Calculated properties

Crystal	Symmetry	Method	Remark	Result	lab value
C12F8N4S2	C2/m	rVV10	-	volume 12.6 Å^3/atom	-
cubic perovskite BaTiO3	-	GW (G₀W₀@PBE)	-	theoretical band gap 3.05 eV	band gap 3.41 eV (thermal gap from high-temperature equilibrium conductivity (above 600 C), conductivity minimum vs PO2)
ordered In0.25Al0.75As0.875Sb0.125	P3m1	GFN1-xTB (tight binding)	-	lowest zone-center optical phonon frequency (negative if imaginary) -49.13 cm-1	-
Bi2AlSbTe6	Pm	r2SCAN+rVV10	doubtful: the gap is so narrow that the bands may be inverted	electron band mass 0.24 m_0	-